First-principles data

## La3Ag2Zn (space group P4/mmm)
DFT-HSE06 results
theoretical VBM–CBM gap: 0.00 eV

## ReAuGa2 (space group Pmma)
DFT-r2SCAN results
theoretical VBM–CBM gap: 0.00 eV